DFT results

[r2SCAN meta-GGA] Ba4ZnTiTa2O12 [P4/mmm]: barium electric field gradient (Vzz) = 0.092 ×10²¹ V/m², electric field gradient asymmetry η at the barium nucleus = 0.90, absolute value of the nuclear quadrupole coupling constant of barium = 0.525 MHz, Ba NQR frequency ν_NQR (highest line) = 0.296 MHz, zinc electric field gradient (Vzz) = 1.45 ×10²¹ V/m², electric field gradient asymmetry η at the zinc nucleus = 0.00
[r2SCAN meta-GGA] BaSr₂Ag₆ [P6/mmm, No. 191]: barium electric field gradient (Vzz) = 1.42 ×10²¹ V/m², electric field gradient asymmetry η at the barium nucleus = 0.00, absolute value of the nuclear quadrupole coupling constant of barium = 8.11 MHz, Ba NQR frequency ν_NQR (highest line) = 4.06 MHz, strontium electric field gradient (Vzz) = -0.84 ×10²¹ V/m², electric field gradient asymmetry η at the strontium nucleus = 0.00
[r2SCAN+rVV10] Cs₄OF₂ [Pbam, No. 55]: oxygen electric field gradient (Vzz) = 1.16 ×10²¹ V/m², electric field gradient asymmetry η at the oxygen nucleus = 0.34, absolute value of the nuclear quadrupole coupling constant of oxygen = 0.718 MHz, O NQR frequency ν_NQR (highest line) = 0.211 MHz, fluorine electric field gradient (Vzz) = 0.79 ×10²¹ V/m², electric field gradient asymmetry η at the fluorine nucleus = 0.21
[r2SCAN meta-GGA] TlPdPuS3 [Cmcm]: thallium electric field gradient (Vzz) = -9.13 ×10²¹ V/m², electric field gradient asymmetry η at the thallium nucleus = 0.68
[r2SCAN meta-GGA] CaRh2Zn2B [P4/mmm]: zinc electric field gradient (Vzz) = -5.87 ×10²¹ V/m², electric field gradient asymmetry η at the zinc nucleus = 0.00, absolute value of the nuclear quadrupole coupling constant of zinc = 17.3 MHz, Zn NQR frequency ν_NQR (highest line) = 5.19 MHz, boron electric field gradient (Vzz) = 1.71 ×10²¹ V/m², electric field gradient asymmetry η at the boron nucleus = 0.00
[r2SCAN+rVV10] Cs₂ThCl₄F₂ [C2/m, No. 12]: cesium electric field gradient (Vzz) = 4.85 ×10²¹ V/m², electric field gradient asymmetry η at the cesium nucleus = 0.77, absolute value of the nuclear quadrupole coupling constant of cesium = 0.402 MHz, Cs NQR frequency ν_NQR (highest line) = 0.081 MHz, thorium electric field gradient (Vzz) = -43.4 ×10²¹ V/m², electric field gradient asymmetry η at the thorium nucleus = 0.20
[r2SCAN+rVV10] TeSe₂ [P2, No. 3]: tellurium electric field gradient (Vzz) = -69.9 ×10²¹ V/m², electric field gradient asymmetry η at the tellurium nucleus = 0.33
[r2SCAN meta-GGA] Nb₅Al₃B [P6₃/mcm, No. 193]: aluminum electric field gradient (Vzz) = -2.20 ×10²¹ V/m², electric field gradient asymmetry η at the aluminum nucleus = 0.60, absolute value of the nuclear quadrupole coupling constant of aluminum = 7.81 MHz, Al NQR frequency ν_NQR (highest line) = 2.21 MHz, boron electric field gradient (Vzz) = 0.54 ×10²¹ V/m², electric field gradient asymmetry η at the boron nucleus = 0.00
[r2SCAN meta-GGA] GdMgPt [P6̄2m, No. 189]: gadolinium electric field gradient (Vzz) = 4.34 ×10²¹ V/m², electric field gradient asymmetry η at the gadolinium nucleus = 0.40, absolute value of the nuclear quadrupole coupling constant of gadolinium = 133 MHz, Gd NQR frequency ν_NQR (highest line) = 68.3 MHz, magnesium electric field gradient (Vzz) = 0.68 ×10²¹ V/m², electric field gradient asymmetry η at the magnesium nucleus = 0.76
[r2SCAN meta-GGA] Ca₂RhAgC [P4/mmm, No. 123]: silver electric field gradient (Vzz) = 0.75 ×10²¹ V/m², electric field gradient asymmetry η at the silver nucleus = 0.00, carbon electric field gradient (Vzz) = -4.90 ×10²¹ V/m², electric field gradient asymmetry η at the carbon nucleus = 0.00
[r2SCAN meta-GGA] LaNb8O14 [Pbam]: lanthanum electric field gradient (Vzz) = -14.4 ×10²¹ V/m², electric field gradient asymmetry η at the lanthanum nucleus = 0.27, absolute value of the nuclear quadrupole coupling constant of lanthanum = 71.8 MHz, La NQR frequency ν_NQR (highest line) = 15.3 MHz
[r2SCAN+U] RaCrF₆ [C2/m, No. 12]: radium electric field gradient (Vzz) = -8.24 ×10²¹ V/m², electric field gradient asymmetry η at the radium nucleus = 0.45, chromium electric field gradient (Vzz) = -11.3 ×10²¹ V/m², electric field gradient asymmetry η at the chromium nucleus = 0.19, absolute value of the nuclear quadrupole coupling constant of chromium = 41.0 MHz, Cr NQR frequency ν_NQR (highest line) = 20.6 MHz
[r2SCAN meta-GGA] Co₅Ru [Amm2, No. 38]: ruthenium electric field gradient (Vzz) = 5.55 ×10²¹ V/m², electric field gradient asymmetry η at the ruthenium nucleus = 0.21, absolute value of the nuclear quadrupole coupling constant of ruthenium = 61.7 MHz, Ru NQR frequency ν_NQR (highest line) = 18.4 MHz
[r2SCAN meta-GGA] YCo₆Sn₆ [Immm, No. 71]: yttrium electric field gradient (Vzz) = -2.63 ×10²¹ V/m², electric field gradient asymmetry η at the yttrium nucleus = 0.44
[r2SCAN meta-GGA] Ti₅Zn [P6̄2m, No. 189]: zinc electric field gradient (Vzz) = 0.10 ×10²¹ V/m², electric field gradient asymmetry η at the zinc nucleus = 0.00, absolute value of the nuclear quadrupole coupling constant of zinc = 0.296 MHz, Zn NQR frequency ν_NQR (highest line) = 0.089 MHz
[r2SCAN meta-GGA] Sr5Zn2Sn [I4/mcm]: zinc electric field gradient (Vzz) = -1.73 ×10²¹ V/m², electric field gradient asymmetry η at the zinc nucleus = 0.17, absolute value of the nuclear quadrupole coupling constant of zinc = 5.09 MHz, Zn NQR frequency ν_NQR (highest line) = 1.52 MHz
[r2SCAN meta-GGA] BaAgGa2Sn [Imm2]: barium electric field gradient (Vzz) = 4.10 ×10²¹ V/m², electric field gradient asymmetry η at the barium nucleus = 0.47, absolute value of the nuclear quadrupole coupling constant of barium = 23.4 MHz, Ba NQR frequency ν_NQR (highest line) = 12.1 MHz, silver electric field gradient (Vzz) = -3.37 ×10²¹ V/m², electric field gradient asymmetry η at the silver nucleus = 0.96
[r2SCAN meta-GGA] V₂FeB₂ [P4/mbm, No. 127]: boron electric field gradient (Vzz) = 0.05 ×10²¹ V/m², electric field gradient asymmetry η at the boron nucleus = 0.99, absolute value of the nuclear quadrupole coupling constant of boron = 0.048 MHz, B NQR frequency ν_NQR (highest line) = 0.028 MHz
[r2SCAN meta-GGA] Ac(HF)(BF₄)₂F [P2₁/m, No. 11]: actinium electric field gradient (Vzz) = 22.9 ×10²¹ V/m², electric field gradient asymmetry η at the actinium nucleus = 0.00, hydrogen electric field gradient (Vzz) = 3.17 ×10²¹ V/m², electric field gradient asymmetry η at the hydrogen nucleus = 0.02, absolute value of the nuclear quadrupole coupling constant of hydrogen = 0.219 MHz, H NQR frequency ν_NQR (highest line) = 0.166 MHz
[r2SCAN meta-GGA] InTaO4 [C2/m]: indium electric field gradient (Vzz) = 5.02 ×10²¹ V/m², electric field gradient asymmetry η at the indium nucleus = 0.81, absolute value of the nuclear quadrupole coupling constant of indium = 93.8 MHz, In NQR frequency ν_NQR (highest line) = 14.8 MHz, tantalum electric field gradient (Vzz) = 4.26 ×10²¹ V/m², electric field gradient asymmetry η at the tantalum nucleus = 0.68
[r2SCAN meta-GGA] La₅Ru₂Au [I4/mcm, No. 140]: ruthenium electric field gradient (Vzz) = -4.54 ×10²¹ V/m², electric field gradient asymmetry η at the ruthenium nucleus = 0.41, absolute value of the nuclear quadrupole coupling constant of ruthenium = 50.5 MHz, Ru NQR frequency ν_NQR (highest line) = 14.7 MHz
[r2SCAN+rVV10] C3H9Cl4SSb [C2/c]: antimony electric field gradient (Vzz) = -17.5 ×10²¹ V/m², electric field gradient asymmetry η at the antimony nucleus = 0.22, absolute value of the nuclear quadrupole coupling constant of antimony = 230 MHz, Sb NQR frequency ν_NQR (highest line) = 68.4 MHz, sulfur electric field gradient (Vzz) = -18.6 ×10²¹ V/m², electric field gradient asymmetry η at the sulfur nucleus = 0.01
[r2SCAN+U] BaMo₂(P₂O₇)₂ [C2/c, No. 15]: barium electric field gradient (Vzz) = 10.4 ×10²¹ V/m², electric field gradient asymmetry η at the barium nucleus = 0.08, absolute value of the nuclear quadrupole coupling constant of barium = 59.6 MHz, Ba NQR frequency ν_NQR (highest line) = 29.8 MHz
[r2SCAN meta-GGA] Sr₂La₄Sn₃O₂ [I4/mmm, No. 139]: strontium electric field gradient (Vzz) = -2.78 ×10²¹ V/m², electric field gradient asymmetry η at the strontium nucleus = 0.00, absolute value of the nuclear quadrupole coupling constant of strontium = 20.5 MHz, Sr NQR frequency ν_NQR (highest line) = 3.41 MHz, lanthanum electric field gradient (Vzz) = -7.89 ×10²¹ V/m², electric field gradient asymmetry η at the lanthanum nucleus = 0.52